DFT results

## Sn3Sb4 in Fd-3m, pressure: 3 GPa
SevenNet-l3i5 (machine-learned potential) results
enthalpy difference with respect to the P63/m structure: 150.4 meV/atom

## Sn3N4 in I-43d, pressure: 20 GPa
PBEsol results
enthalpy difference with respect to the P63/m structure: -314.8 meV/atom